DFT results

With HSE06+D3, we obtain for monoclinic C₆H₁₄Cl₄CoP₂ in P2₁/c an atomic volume of 11.7 Å3/atom. With PET-OMat-S (machine-learned potential), we obtain for trigonal Zn₄STe₃ in P3m1 an elastic constant C44 of 18.44 GPa, a Poisson's ratio (Voigt–Reuss–Hill average) of 0.294, a polycrystalline longitudinal sound velocity of 3.801 km s⁻¹, a shear sound speed (polycrystalline) of 2.053 km s⁻¹ and a θ_D^el of 226.8 K. With DFT (PBEsol), we obtain for CrPt5 in P4/mmm an average DOS within approximately ±0.2 eV of the Fermi level of 1.270 states/eV per atom, a spin polarization near the Fermi level of 5.28 % and a max. atomic spin moment m_s of 0.447 Bohr magnetons. Calculations on AlSe2 in P-3m1 with HSE06+D3(BJ) yield an average DOS within approximately ±0.2 eV of the Fermi level of 0.434 states/eV per atom and a Fermi-surface average of v_F of 7.574 10⁵ m/s. With BEEF-vdW, we obtain for tetragonal oxygen (O) in I4/mmm an average DOS within approximately ±0.2 eV of the Fermi level of 0.498 states/eV per atom and a Fermi-surface average of v_F of 4.519 10⁵ m/s. With GLLB-SC, we obtain for trigonal GaAl₂P₃ (gallium aluminum phosphide) in P3m1 (-1.6% [0001] uniaxial strain) a theoretical bandgap energy of 2.53 eV. Calculations on orthorhombic LaPtAlGe (lanthanum platinum aluminum germanide) in Cmcm (+2% [010] uniaxial strain) with MACE-MPA-0 (machine-learned potential) yield a ΔE vs. the undeformed cell of 2.107 meV/atom and a uniaxial stress (tension positive) of 1.553 GPa. With DFT (PBEsol), we obtain for orthorhombic Cr₃Al₂B₂ (chromium aluminum boride) in Cmmm (remark: not the ground state) an atomic volume of 10.4 Å3/atom. With BEEF-vdW, we obtain for monoclinic Hf₄FeCuP₂ (hafnium iron copper phosphide) in Pm (+1% [001] uniaxial strain) a theoretical bandgap energy of 0.00 eV. Calculations on NdAuIn3 in I4mm with HSE06 hybrid DFT yield a net spin moment of 0.62 μB/atom. With LAK, we obtain for rhombohedral LiCa₂AgCl₆ (lithium calcium silver chloride) in R3 (pressurized to 1.5 GPa) a theoretical min. direct gap of 4.555 eV. With HSE06 hybrid DFT, we obtain for trigonal Ir-Ni-Co-Al compound IrNi₃Co₆Al₂ in P3m1 a theoretical bandgap energy of 0.00 eV. With WC, we obtain for fluorite calcium fluoride (+0.5% [111] uniaxial strain) an electron band mass of 0.55 m0. With r2SCAN meta-GGA, we obtain for Ir5CuAl4 in P4/mmm (-1.5% biaxial strain in the (001) plane, other dimensions held) an avg. NN distance r_NN of 2.533 Å, a shortest Cu–neighbor distance in the first coordination shell of 2.579 Å and a first-shell Cu bond distance (max.) of 2.942 Å. Calculations on SbI3 in P-31m with r2SCAN+rVV10 yield an a of 7.403 Å, a c of 6.956 Å, a crystallographic density D_x of 5.054 g cm⁻³ and an avg. NN distance r_NN of 3.031 Å. Measurements on SbI3 (hexagonal, R-3) find a density of 4.917 g/cm³ (290 K). Calculations on cubic IrSi₂ (iridium silicide) in Fm-3m with SevenNet-0 (machine-learned potential) yield an atomic volume of 15.6 Å3/atom.